First-principles data

r2SCAN+rVV10 predicts that a (303̄1) slab of CsMgCl₃ in P6₃/mmc, no. 194 has a surface energy of 0.29 J/m². r2SCAN+rVV10 gives a (101̄) slab of ordered AgTe₀.₅Se₁.₅ in Cc, no. 9 a surface energy of 0.45 J/m². r2SCAN predicts that a (303̄2) slab of YHf₂B₆ in P6/mmm, no. 191 has a surface energy of 2.86 J/m². r2SCAN+rVV10 predicts that the (01-13) surface of Ba5Nb4O15 in P-3m1 has a surface energy of 1.07 J/m². r2SCAN+rVV10 predicts that a (112̄0) slab of LiCeZnAs₂ in P3m1, no. 156 has a surface energy of 0.97 J/m². RPBE gives a (101) slab of SnBi in I4̄m2, no. 119 (remark: perhaps lowered by a distortion) a surface energy of 0.19 J/m². r2SCAN predicts that a (110) slab of B2 AuZn has a surface energy of 0.90 J/m². r2SCAN gives a (102) slab of DyTaN₂ in Pnma, no. 62 a surface energy of 2.17 J/m². PBEsol predicts that the (0001) surface of HoMgNi in P-62m (no spin) has a surface energy of 1.20 J/m². r2SCAN+rVV10 gives a (0001) slab of CdIn₂Te₄ in R3̄m, no. 166 a surface energy of 0.18 J/m². r2SCAN gives a (112̄) slab of Sc₅Cu₂ in C2/c, no. 15 a surface energy of 1.41 J/m². RPBE predicts that the (11-20) surface of Co4GaGe3 in R3 has a surface energy of 1.18 J/m².